Calculated properties

La2Sc2Si3 in P-6m2
functional: PET-OMAD-S (machine-learned potential)
formation energy: -0.3 eV/atom

SnBiInTe4, atomically thin sheet
functional: MACE-MPA-0 (machine-learned potential)
formation energy: -0.3 eV/atom

Ge2BiSbS5 in Cm
functional: DFT-PBE
remark: doubtful: it includes the strain energy of another functional's geometry
formation energy: -0.2 eV/atom

Ga2AlN2Sb in P3m1
functional: DFT-PBE
formation energy: -0.5 eV/atom